formula	symmetry	theory	heat of formation [eV atom⁻¹]
CoCa3C4	C2/m, #12	DFT-PBEsol	-0.09
SrPbF6 (strontium hexafluoroplumbate(IV))	Fm-3m, #225	DFT-HSE06	-2.81